Simulation summary

TM run on trigonal GaAl5 in P-3m1, neutral Ga-on-Al antisite (Ga_Al) (site 1 of 3), Ga-rich limit, 24-atom supercell (remark: doubtful: it includes the strain energy of another functional's geometry) finished: defect formation enthalpy ΔHf = 0.03 eV
r2SCAN run on ScNi5Al4 in P4/mmm finished: a-axis lattice constant = 2.890 Å, c-axis lattice parameter = 14.91 Å
r2SCAN run on orthorhombic Si4C3Ge in Pmc2_1, neutral Si vacancy (V_Si) (next to 3 C), 32-atom supercell, referenced to the pure elements finished: defect formation enthalpy ΔHf = 3.68 eV
r2SCAN run on orthorhombic SrCd6ZnAg3 in Amm2 finished: average distance d_avg from Ag to the 8 nearest atoms = 2.869 Å
TM run on monoclinic AuSn2 in C2/c, Al-for-Sn substitution (Al_Sn), substitution level 1/16 (remark: doubtful: it includes the strain energy of another functional's geometry) finished: substitutional energy = 0.38 eV
PBEsol run on monoclinic Ir3Co4Ag in P2/m finished: a-axis lattice constant = 4.515 Å, unit-cell edge length b = 5.295 Å, c-axis lattice parameter = 4.519 Å
r2SCAN+D3(BJ) run on monoclinic MoVS2Se2 in Pm, neutral Se vacancy (Vac_Se) (site 1 of 4), 24 atoms/cell finished: density of electronic states g(E) within roughly 0.4 eV on either side of the Fermi level = 0.208 states/eV per atom, spin polarization around the Fermi energy = 11.48 %, total magnetic moment per cell = 1.821 μB, highest spin magnetic moment among all atomic sites = 0.691 μB
BEEF-vdW run on cubic LaMn7O12 in Im-3, neutral Mn vacancy (V_Mn) (4-fold site), 40 atoms/cell finished: density of electronic states g(E) within roughly 0.4 eV on either side of the Fermi level = 0.210 states/eV per atom, spin polarization around the Fermi energy = 80.69 %, total magnetic moment per cell = 49 μB, highest spin magnetic moment among all atomic sites = 3.823 μB
r2SCAN0 run on trigonal Ti2Sn3S8Se2 in P3m1, neutral S vacancy (V_S) (site 2 of 8), 45 atoms/cell finished: computed widest band gap in the vicinity of the Fermi level = 1.548 eV, computed gap between the highest occupied and lowest unoccupied levels = 1.548 eV
WC run on monoclinic ordered Ba0.5Ca1.5ZnNSb in Pm finished: formation energy per atom = -0.91 eV/atom
PBEsol run on CoPt, film, in (10-10) orientation,, approximately 9 Å thick finished: electron work function = 5.36 eV
SCAN+rVV10 run on tetragonal IrCoPtAl(110) surface in P4mm, film 7.8 angstroms in thickness (remark: doubtful: it includes the strain energy of another functional's geometry) finished: surface energy = 2.42 J/m²
HSE06 run on SrHOBr in P63mc, (11-20) surface, 4.1 Å film finished: E_vac − E_CBM = 1.75 eV
PBEsol run on orthorhombic Sc4In3N7 in Immm, Si-for-In substitution (Si_In) (site 2 of 2), substitution level 1/6 finished: computed widest band gap in the vicinity of the Fermi level = 1.333 eV, computed gap between the highest occupied and lowest unoccupied levels = 0.000 eV
r2SCAN run on RuCoCu, film, in (10-10) orientation,, roughly 9 Å in thickness, outermost Cu sites occupied by Ni finished: density of electronic states g(E) within roughly 0.2 eV on either side of the Fermi level = 0.888 states/eV per atom, spin polarization around the Fermi energy = -26.55 %, highest spin magnetic moment among all atomic sites = 2.120 μB
MS1 run on monoclinic V6Mo2Mn(001) surface in C2/m, film 12.6 angstroms in thickness finished: electron work function = 3.54 eV
r2SCAN+SOC run on Y6C2N in C2/m, (010) surface, 3.5 Å film finished: electron work function = 2.80 eV
SevenNet-0 (machine-learned potential) run on Y2Ga2Se in R-3m, Te substituting for Se, 1 in 7 finished: substitutional energy = 0.67 eV
HISS run on monoclinic Au6In2Sn(010) surface in C2/m, film 8.0 angstroms in thickness (remark: doubtful) finished: density of electronic states g(E) within roughly 0.2 eV on either side of the Fermi level = 0.267 states/eV per atom
r2SCAN run on beta-copper tetraborate, Ge-for-B substitution (Ge_B) (site 2 of 2), substitution level 1/16 finished: a-axis lattice constant = 11.00 Å, unit-cell edge length b = 6.569 Å, c-axis lattice parameter = 5.171 Å, mean distance between the dopant and its 4 nearest neighbours = 1.713 Å, volume change per atom = 4.557 %
r2SCAN+D3(BJ)-ATM run on tetragonal Sr2Pt2Pd2P3(100) surface in I-4m2, film 4.2 angstroms in thickness finished: density of electronic states g(E) within roughly 0.2 eV on either side of the Fermi level = 0.547 states/eV per atom
revTPSS run on Cu3NiTe3Se in R3m (remark: doubtful: it includes the strain energy of another functional's geometry) finished: mixing energy relative to Cu3NiTe4 and Cu3NiSe4 in the P-43m structure = -5.280 meV per atom
PBEsol run on tetragonal Cs2GeCl5Br in I4mm finished: lowest Γ-point phonon frequency excluding acoustic modes (imaginary reported as negative) = 45.77 cm^-1
WC run on InAl3As3Sb in R3m, (11-20) surface, 10.4 Å film (remark: doubtful: it includes the strain energy of another functional's geometry) finished: surface energy = 0.65 J/m²